Simulation summary

Within PBEsol, a (010) surface slab of MgIn2 (approximately 9 Å in thickness, {001}-oriented in the parent tetragonal frame, cadmium in place of the outermost indium) is found to have an average nearest-neighbor distance ⟨d_NN⟩ of 3.097 Å, a geometric thickness (center to center of the outermost atoms) of 6.399 Å and a minimum distance d_min from a substitution site to any atom in the rest of the slab of 3.076 Å.
Within PBE+D3(BJ), a sheet of GeSSe (P3m1) (3 layers) is found to have an average nearest-neighbor distance ⟨d_NN⟩ of 2.478 Å, a geometric thickness (center to center of the outermost atoms) of 14.63 Å and an avg. interlayer spacing of 5.858 Å.
The (100) surface of monoclinic PdP2 (C2/c, No. 15) (5.9 Å slab) was studied in r2SCAN, where its average nearest-neighbor distance ⟨d_NN⟩ equals 2.223 Å, its extent of the slab's atomic coordinates along the surface normal equals 2.982 Å and its shortest interatomic distance d_min equals 2.193 Å.
The (010) surface of orthorhombic InSn (Cmme, No. 67) (6.9 Å slab) was studied in PBE, where its average nearest-neighbor distance ⟨d_NN⟩ equals 3.256 Å, its extent of the slab's atomic coordinates along the surface normal equals 4.775 Å and its shortest interatomic distance d_min equals 3.198 Å.
Within r2SCAN, the (10-10) surface of 2H-AlP (6.7 Å slab) is found to have an average nearest-neighbor distance ⟨d_NN⟩ of 2.297 Å, an extent of the slab's atomic coordinates along the surface normal of 4.832 Å and a shortest interatomic distance d_min of 2.255 Å.
The (110) surface of MnFe2Si (Fm-3m) (7.7 Å film) was studied in LDA, where its average nearest-neighbor distance ⟨d_NN⟩ equals 2.318 Å, its extent of the slab's atomic coordinates along the surface normal equals 5.931 Å and its shortest interatomic distance d_min equals 2.256 Å.
A (110) film of Ni (about 7 Å thick, with Fe for the outermost Ni) was studied in PBEsol, where its average nearest-neighbor distance ⟨d_NN⟩ equals 2.391 Å, its geometric thickness (center to center of the outermost atoms) equals 6.014 Å and its minimum distance d_min from a substitution site to any atom in the rest of the slab equals 2.387 Å.
The (11-20) surface of rhombohedral InGaNSb (R3m, No. 160) (7.7 Å slab) was studied in PBEsol, where its average nearest-neighbor distance ⟨d_NN⟩ equals 2.138 Å, its extent of the slab's atomic coordinates along the surface normal equals 7.242 Å and its shortest interatomic distance d_min equals 1.863 Å.